DFT results

δ-H2Y; r2SCAN; λep: 0.307; conduction-electron mean free path at 300 K: 9.386 nm
Y4Ga2N (I4/mmm); PBEsol; wavenumber of the lowest-lying optical phonon at the Brillouin zone centre (negative if imaginary): 85.37 1/cm
AgAl3P2Se2 (P-4m2, tetragonal); PBEsol; computed VBM–CBM gap: 1.19 eV
rhombohedral MoS2, +2% strain applied along the [1-100] axis; HSE06+D3; computed lowest direct band-gap energy E_dir: 2.168 eV; energy relative to the unstrained structure: 4.651 meV per atom; uniaxial tensile stress (negative in compression): 4.344 GPa